Simulation summary

## CuCr5Se8 [F-43m]
MACE-MPA-0 (machine-learned potential) results
isotropic shear modulus μ (Hill approximation): 21.69 GPa
VRH-averaged elastic modulus E: 58.79 GPa
elastic stiffness coefficient c11: 89.93 GPa
elastic stiffness coefficient c12: 56.80 GPa
elastic stiffness coefficient c44: 25.97 GPa
Poisson's ratio from the Hill-averaged bulk and shear moduli: 0.356

## Sr2ScNbO6 [C2/m, no. 12]
MACE-MPA-0 (machine-learned potential) results
isotropic shear modulus μ (Hill approximation): 75.38 GPa
VRH-averaged elastic modulus E: 192.3 GPa
Poisson's ratio from the Hill-averaged bulk and shear moduli: 0.275
aggregate compressional wave velocity VP: 6.971 km s⁻¹
transverse sound velocity vt of the polycrystalline aggregate: 3.881 km s⁻¹
Debye temperature derived from elastic moduli: 539.4 K

## MgCd5S3Te3 [P3m1]
PBEsol results
isotropic shear modulus μ (Hill approximation): 13.64 GPa
VRH-averaged elastic modulus E: 37.34 GPa
elastic stiffness coefficient c11: 66.00 GPa
elastic stiffness coefficient c12: 39.63 GPa
elastic stiffness coefficient c13: 34.09 GPa
elastic stiffness coefficient c33: 78.73 GPa

## NaNi2In2 [C2/m, no. 12]
PET-OMat-S (machine-learned potential) results
isotropic shear modulus μ (Hill approximation): 18.07 GPa
VRH-averaged elastic modulus E: 48.47 GPa
Poisson's ratio from the Hill-averaged bulk and shear moduli: 0.341
aggregate compressional wave velocity VP: 3.524 km s⁻¹
transverse sound velocity vt of the polycrystalline aggregate: 1.729 km s⁻¹
Debye temperature derived from elastic moduli: 211.8 K

## InB3N2P2 [Pm, no. 6]
PET-MAD-S 1.6 (machine-learned potential) results
isotropic shear modulus μ (Hill approximation): 25.79 GPa
VRH-averaged elastic modulus E: 63.57 GPa
Poisson's ratio from the Hill-averaged bulk and shear moduli: 0.232
aggregate compressional wave velocity VP: 4.784 km s⁻¹
transverse sound velocity vt of the polycrystalline aggregate: 2.825 km s⁻¹
Debye temperature derived from elastic moduli: 375.9 K

## CsNa2Bi [R-3m]
PBEsol results
isotropic shear modulus μ (Hill approximation): 7.98 GPa
VRH-averaged elastic modulus E: 18.63 GPa
elastic stiffness coefficient c11: 37.47 GPa
elastic stiffness coefficient c12: 9.02 GPa
elastic stiffness coefficient c13: 2.53 GPa
elastic stiffness coefficient c33: 7.30 GPa

## SrLiSn [P-6m2]
MACE-MPA-0 (machine-learned potential) results
isotropic shear modulus μ (Hill approximation): 21.06 GPa
VRH-averaged elastic modulus E: 50.14 GPa
elastic stiffness coefficient c11: 64.98 GPa
elastic stiffness coefficient c12: 16.45 GPa
elastic stiffness coefficient c13: 7.96 GPa
elastic stiffness coefficient c33: 51.40 GPa

## Nb2Ru7Co3 [Pm]
SevenNet-0 (machine-learned potential) results
isotropic shear modulus μ (Hill approximation): 33.90 GPa
VRH-averaged elastic modulus E: 97.40 GPa
Poisson's ratio from the Hill-averaged bulk and shear moduli: 0.437
aggregate compressional wave velocity VP: 5.313 km s⁻¹
transverse sound velocity vt of the polycrystalline aggregate: 1.781 km s⁻¹
Debye temperature derived from elastic moduli: 251.2 K